First-principles data

Crystal, Space group, System, Theory, Remark, Result, measured
FeTaO4, F222, -, HISS, -, largest atomic spin magnetic moment 4.201 Bohr magnetons, "FeTaO4 (P42/mnm): ordered moment = 2.96 μB (for Fe, 77 K)"
tetragonal Cd1 Ni6 Ti1, P4/mmm, -, r2SCAN, -, average volume per atom 12 Å³/atom, -
cubic Ba4 F1 O3, Pm3̄m, -, SevenNet-0 (machine-learned potential), -, formation enthalpy -2.6 eV per atom, -
triclinic Ge3 O1 Se5, P1, -, HSE06, -, ω_max(Γ) of the simulation cell 786.4 1/cm; GeO₂–GeSe₂ mixing energy (P3121 endmembers as reference) 52.70 meV per atom, -
tetragonal Au1 In1 Pt2, P4/mmm, -, r2SCAN, -, average volume per atom 17 Å³/atom, -
tetragonal Ag1 Au1 Zr2, P4/mmm, -, PBEsol, -, ⟨ρλ⟩ (orientational average) 6.383 10⁻¹⁶ Ω m²; ρλ figure of merit for basal-plane transport 5.679 10⁻¹⁶ Ω m²; ρλ product along [001] 8.486 10⁻¹⁶ Ω m²; ν_VRH 0.368; vL (polycrystal) 4.043 km s⁻¹; polycrystalline shear wave velocity 1.845 km s⁻¹, -
Ag2ZnSnS4, I-42m, -, LDA, -, formation enthalpy -0.5 eV per atom, -
Ta3W, Pm-3n, -, TM, -, DOS within ~0.2 eV of EF 1.137 states/eV per atom, -
NaAcSbH, P-6m2, -, rVV10, without LO-TO splitting, highest phonon wavenumber at q = 0 (without LO–TO splitting) 810 1/cm, -
trigonal Pt2 S1 Se5 Ta1, P3m1, (0001)-plane biaxial strain: +0.8%, r²SCAN+D3(BJ), -, lowest ω_opt(Γ) (< 0 if imaginary) 20.54 1/cm, -
GaAl2P2As, P3m1, at 2 GPa, PBE0-1/3, -, calculated VBM–CBM gap 3.2 eV, -
In4P2AsSb, P-4m2, -, sX-LDA, doubtful: the gap is so narrow that the bands may be crossed or inverted, calculated Eg (direct) 0.087 eV, -
GaAl3, C2/m, -, HSE12s+SOC, -, average volume per atom 17 Å³/atom, -
tetragonal Cu2 Hg1 S4 Si1, I4̄2m, -, LDA, doubtful: it includes the strain energy of another functional's geometry, formation enthalpy -0.5 eV per atom, -
orthorhombic Au1 K2 P1, Cmcm, -, LDA, -, incompressibility 30 GPa, -
CdGaSbSe, R3m, -2% biaxial strain in the (0001) plane, MS-PBEl, -, average volume per atom 28 Å³/atom, -